| compound | symmetry | case | functional | result |
|---|---|---|---|---|
| Mg-In-Pb compound Mg3In2Pb3 | Immm | - | WC | electronic density of states near the Fermi level (within about 0.2 eV) 0.429 states/eV per atom |
| ordered LaScHf0.5Zr0.5Pt2 | C222 | shear strain of +6.75% between the [100] and [001] directions | r2SCAN+SOC | electronic density of states near the Fermi level (within about 0.2 eV) 0.894 states/eV per atom |
| Ni-Ag-Cu compound Ni2AgCu5 | C2/m | +1% axial strain in the [001] direction | DFT-r2SCAN | electronic density of states near the Fermi level (within about 0.2 eV) 0.469 states/eV per atom; degree of spin polarisation around EF -25.37 %; maximum local spin moment 0.438 μ_B; E_strain 0.633 meV/atom; uniaxial stress (+ tensile, − compressive) 1.643 GPa |
| D03 SnNi3 | - | - | DFT-r2SCAN | electronic density of states near the Fermi level (within about 0.2 eV) 0.666 states/eV per atom; average vF 4.903 10⁵ m/s |
| Al3GaN3Sb | Cm | - | HISS | electronic density of states near the Fermi level (within about 0.2 eV) 0.160 states/eV per atom |
| Y-Ga compound YGa3 | Pm-3m | -3% biaxial strain parallel to (001) | DFT-r2SCAN | electronic density of states near the Fermi level (within about 0.2 eV) 0.402 states/eV per atom; E_strain 21.01 meV/atom; average in-plane normal stress (+ tensile, − compressive) -5.811 GPa |
| vanadium selenide (V5Se4) | I4/m | under 12 GPa pressure | DFT-PBEsol | electronic density of states near the Fermi level (within about 0.2 eV) 0.623 states/eV per atom |
| vanadium zinc aluminum carbide (V4ZnAlC2) | P-6m2 | +1% axial strain in the [1-100] direction | DFT (LDA) | electronic density of states near the Fermi level (within about 0.2 eV) 0.579 states/eV per atom |
| Ni3MoGe2Si2 | Amm2 | - | DFT (LDA) | electronic density of states near the Fermi level (within about 0.2 eV) 0.580 states/eV per atom |
| Hf3ZnO | Cmcm | - | r2SCAN+rVV10 | electronic density of states near the Fermi level (within about 0.2 eV) 0.514 states/eV per atom |
| anti-CdI2-type dititanium oxide | - | -3% axial strain in the [1-100] direction | DFT (LDA) | electronic density of states near the Fermi level (within about 0.2 eV) 0.372 states/eV per atom; average vF 3.658 10⁵ m/s |
| Pt-Pb compound Pt2Pb3 | P-3m1 | lattice fixed to that of Pt2In3 | HSE12s | electronic density of states near the Fermi level (within about 0.2 eV) 0.320 states/eV per atom |